DFT results

Task: estimate the DFT-r2SCAN result for monoclinic YLaSi2O7 (C2) (remark: doubtful: the cell and its end members may not have kept one structure).
Answer: mixing enthalpy with respect to C2/m Y2Si2O7 and C2/m La2Si2O7 -3.424 meV atom⁻¹